DFT results

monoclinic W2Re2S7Se (space group Pm) / PBE+D3(BJ) / density of states within about 0.4 eV of the Fermi energy: 0.385 states/eV per atom